Calculated properties

## monoclinic Li2ScAlS4 (No. 5)
r²SCAN results
remark: without LO-TO splitting
highest Γ-point phonon frequency: 402 cm^-1

## ZnAlON (Pmc21)
r²SCANh results
remark: without LO-TO splitting
highest Γ-point phonon frequency: 786 cm^-1

## Cs2ErAlO4 (I-4)
PBE0 results
remark: without LO-TO splitting
highest Γ-point phonon frequency: 801 cm^-1

## Ga4SbAs3 (P-43m)
r²SCAN+rVV10 results
remark: without LO-TO splitting
highest Γ-point phonon frequency: 256 cm^-1

## HBO2 (P1)
r²SCAN results
remark: without LO-TO splitting
highest Γ-point phonon frequency: 3355 cm^-1

## triclinic Ba3Si6O7(CN2)2N4 (No. 1)
PBE0 results
remark: without LO-TO splitting
highest Γ-point phonon frequency: 2333 cm^-1

## cubic Li2Pb2O3 (No. 199)
HSE06 results
remark: without LO-TO splitting
highest Γ-point phonon frequency: 485 cm^-1

## hexagonal CaB2O4 (calcium metaborate) (No. 192)
r²SCAN results
remark: without LO-TO splitting
highest Γ-point phonon frequency: 1523 cm^-1